First-principles data

PET-OMat gives CoNi$_{14}$In$_{7}$ (No. 38) (temperature: 800) a difference between the highest and lowest coefficients of linear thermal expansion along the lattice axes over 300–800 K, from molecular dynamics with a universal machine-learning interatomic potential of 3.1 ×10⁻⁶ K⁻¹.